Simulation summary

1. monoclinic NbTaY2O8 in P2, pressure: 8 GPa: DFT-LDA harmonic mean of the directional hole effective masses 1.797 m_0
2. cubic In3AlN4 in P-43m: DFT-LDA (remark: doubtful) harmonic mean of the directional hole effective masses 0.941 m_0